Computed values

Task: estimate the RPBE result for a sheet of Bi2GaSbS6 (remark: doubtful: it includes the strain energy of another functional's geometry).
Answer: enthalpy of mixing from the two-dimensional end members BiSbS3 and BiGaS3 of the same structure type 19.65 meV per atom